With PBE+SOC, we obtain for a free-standing 2D crystal of MoSSe (+1% biaxial strain in its plane) a calculated minimum vertical band gap of 1.474 eV.
Calculations on HfSn3O8 (I-42m) (at 5 GPa) with DFT (PBEsol) yield a calculated minimum vertical band gap of 2.103 eV.
With rev-vdW-DF2, we obtain for YGa2BN4 (No. 156) a calculated minimum vertical band gap of 1.650 eV.
With DFT (PBE), we obtain for YRbS2 (No. 166) (+1% biaxial strain in the (11-20) plane) a calculated minimum vertical band gap of 2.970 eV.
With DFT (LDA), we obtain for NaHS (No. 11) (+3.6% shear strain between [001] and [010]) a calculated minimum vertical band gap of 3.156 eV.
When Ga0.2Al0.8Sb (alloy, F-43m) is measured, the band gap is 1.49 eV (300 K, cast ingot, p-type 8.6e17 to 2.8e18 cm-3, optical). With PBEsol+D3(BJ), we obtain for ordered Ga0.2Al0.8Sb (No. 44) (+1% uniaxial strain along [010]) a calculated minimum vertical band gap of 1.034 eV.
As measured, In0.5Al0.5N (alloy, wurtzite, P63mc) has an optical gap of 2.56 eV (film, sputtered on sapphire, degenerate n-type 10^20-10^21 cm-3, Burstein-Moss shifted). With LAK, we obtain for ordered In0.5Al0.5N (No. 8) (+3.6% uniaxial strain along [010], other dimensions held) a calculated minimum vertical band gap of 1.786 eV.
With HSE06@PBE, we obtain for LiSb3O8 (P21/c) (at 3 GPa) a calculated minimum vertical band gap of 3.011 eV.
With DFT (PBEsol), we obtain for ordered Ge0.25Si0.75O2 (No. 5) a calculated minimum vertical band gap of 4.600 eV.
With HSE03, we obtain for AlIn2ScO6 (No. 8) (+2% biaxial strain in the (010) plane) a calculated minimum vertical band gap of 3.862 eV.
Calculations on SnTiPb2O6 (No. 123) with revPBE yield a calculated minimum vertical band gap of 1.899 eV.
Calculations on ordered Ge1.5Si1.5N4 (No. 174) (-1% biaxial strain in the (0001) plane) with HSE06@PBE yield a calculated minimum vertical band gap of 4.673 eV.
With PBE0@PBE, we obtain for Bi2SbTe3 (P3m1) (+1% biaxial strain in the (0001) plane) (remark: doubtful: the step to a band edge, which was taken from another method's bands, may not hold here) a calculated minimum vertical band gap of 0.531 eV.
With DFT (PBEsol), we obtain for ordered Rb0.5Li0.5TaO3 (No. 155) a calculated minimum vertical band gap of 2.360 eV.
Calculations on BaSrHfZrO6 (Pmmm) (+1.5% shear strain between [001] and [010]) with DFT (PBEsol) (remark: doubtful: the cells may differ in a second way, such as a distortion that only some of them made, so their differences needn't come from the stated change) yield a calculated minimum vertical band gap of 3.548 eV.
With PBE0@PBE, we obtain for PbZrSrBaO6 (No. 216) a calculated minimum vertical band gap of 4.942 eV.
With DFT (r2SCAN), we obtain for Sc2InGaN4 (Pmmm) a calculated minimum vertical band gap of 0.825 eV.
Calculations on CdSn5S6 (Pm) (+0.75% biaxial strain in the (010) plane) with r2SCAN+rVV10 yield a calculated minimum vertical band gap of 0.926 eV.
Calculations on InGaAlN3 (P3m1) with GW (G₀W₀@PBE) yield a calculated minimum vertical band gap of 1.722 eV.
Calculations on ordered Mg0.5Zn0.5Se (No. 156) with LDA (VWN) yield a calculated minimum vertical band gap of 1.311 eV.
With rev-vdW-DF2, we obtain for PbSnSeTe (No. 31) (at 3 GPa) a calculated minimum vertical band gap of 0.486 eV.
In experiments on BaSe (NaCl type, Fm-3m) at ambient pressure, the smallest direct gap is 3.66 eV (single crystal, 2 K, direct gap at X point). Calculations on rocksalt BaSe (at 0.5 GPa) with r2SCAN+D3(BJ) yield a calculated minimum vertical band gap of 2.508 eV.
Experiment gives unstrained SnZnP2 (I-42d) a band gap of 1.66 eV (298 K, direct). With HSEsol, we obtain for SnZnP2 (No. 122) (on the lattice of ZnSnAs2) a calculated minimum vertical band gap of 0.993 eV.
With AM05, we obtain for HgRbF3 (No. 221) (+3% biaxial strain in the (001) plane) a calculated minimum vertical band gap of 2.468 eV.